Calculated properties

At the r2SCAN meta-GGA level, ThNb2O7 (space group Cmcm) shows a magnetization M of 0.00 μB/atom.
At the r2SCAN meta-GGA level, Mg₂Ag₅Al (space group #55) shows a magnetization M of 0.00 μB/atom.
According to r2SCAN meta-GGA, Rh₂AuSn₄ (space group #12) has a magnetization M of 0.00 μB/atom.
At the HSE06 hybrid DFT level, Gd₈CoAl₇O₂₄ (space group #2) shows a magnetization M of 0.00 μB/atom.
At the r2SCAN meta-GGA level, Mo₃Zn₂AlN (space group #227) shows a magnetization M of 0.00 μB/atom.
At the r2SCAN meta-GGA level, Ba₃SnN (space group #123) (remark: the magnetic order is undecided) shows a magnetization M of 0.16 μB/atom.
At the r2SCAN meta-GGA level, Ta3Si2 (space group P4/mbm) shows a magnetization M of 0.00 μB/atom.
At the r2SCAN meta-GGA level, Y₃In₅ (space group #63) shows a magnetization M of 0.00 μB/atom.